First-principles data

Within r²SCAN+rVV10, anatase-type TiO2 with Sn occupying 7 of the Ti sites in 8 formula units (one special quasirandom structure, stress-free, space group P-42m) (remark: not checked against measurements) is found to have an average bond length dav of Sn of 2.055 Å, an ECoN(Sn) of 6, an average bond length dav of Ti of 1.978 Å and an ECoN(Ti) of 6.